Simulation summary

With AMSET without the carriers' screening of phonons (r2SCAN's bands fitted to HSE06's, with spin-orbit coupling), we obtain for Ag<sub>2</sub>GeMgTe<sub>4</sub> (#121) (temperature: 300, bands: hse06, carriers: holes, doping: 19) a Seebeck coefficient with 10¹⁹ holes per cm³ at 300 K by AMSET of 222 μV/K, a peak power factor with holes at 300 K by AMSET of 11.6 μW/(cm K²), a peak power factor with holes at 300 K by AMSET along the best axis of 11.6 μW/(cm K²), a ratio of the best axis's peak power factor with holes at 300 K by AMSET to the worst axis's at that doping of 1.0 and a peak figure of merit with holes at 300 K for an assumed lattice of 0.23.

Calculations on F<sub>5</sub>InOZn<sub>2</sub> (#31) with r2SCAN+rVV10 yield a volume of 12 Å³ per atom.